Simulation summary

| crystal | space group | case | theory | remark | result |
|---|---|---|---|---|---|
| Nb<sub>2</sub>AsP | #44 | (001) biaxial strain, ε = +2% | AM05 | doubtful | near-Fermi-level density of states (DOS, window half-width ≈ 0.2 eV) 0.170 states/eV per atom |
| hafnium cobalt nickel silicide (Hf<sub>2</sub>CoNiSi<sub>2</sub>) | #160 | +1% [0001] uniaxial strain, lateral dimensions fixed | PBEsol | - | avg. NN distance r<sub>NN</sub> 2.483 Å; shortest Ni–neighbor distance in the first coordination shell 2.488 Å; longest Ni–X distance (X = first-shell neighbor) 2.512 Å |